Calculated properties

formula, symmetry, system, theory, computed energy band gap [eV], measured
2H-aluminum monophosphide, -, under biaxial strain of -1% in the (0001) plane, DFT-HSE06, 2.73, unstrained AlP (phase not stated): band gap 2.45 eV (approximate)
Br2ICl, "C2/m, #12", under biaxial strain of -1.5% in the (001) plane, HSE06+D3, 2.25, -
Pd7Au, "Fm-3m, #225", -, DFT-HSE06, 0.00, -
digallium trisulfide, "Imm2, #44", -, DFT-HSE06, 2.64, Ga2S3 (Cc): band gap 3.2 eV
Ba2MgIn3, "Cm, #8", under 0.5 GPa pressure, DFT-HSE06, 0.00, -
TiIrBi, "F-43m, #216", constrained to the TiCoBi lattice, TPSSh, 1.60, -
Ca3S2Se, "Immm, #71", -, DFT-HSE06, 3.22, -
Au2Ni3, "I4/mmm, #139", under 3 GPa pressure, DFT-r2SCAN, 0.00, -